gaseous Cu(nacnac)(N2), name: (N,N'-dimethyl-2,4-pentanediiminato)(dinitrogen)copper | G0W0@ωB97X-D3(BJ)//ωB97X-D3(BJ) (remark: not checked against measurements) | ionization energy of occupied level 13, counted from the highest, degenerate levels grouped 13.6 eV | ionization energy of occupied level 14, counted from the highest, degenerate levels grouped 13.7 eV | ionization energy of occupied level 15, counted from the highest, degenerate levels grouped 14.2 eV | ionization energy of occupied level 16, counted from the highest, degenerate levels grouped 14.4 eV | ionization energy of occupied level 17, counted from the highest, degenerate levels grouped 15.0 eV | ionization energy of occupied level 18, counted from the highest, degenerate levels grouped 15.5 eV
AlNi in Pm$\bar{3}$m, random distribution of Hf on the Al sublattice, 24% of Al sites, equivalent to 11.8 per 100 total lattice sites | LDA on PBEsol geometries (remark: not fully relaxed) | density of states at the Fermi level 0.47 states/(eV atom)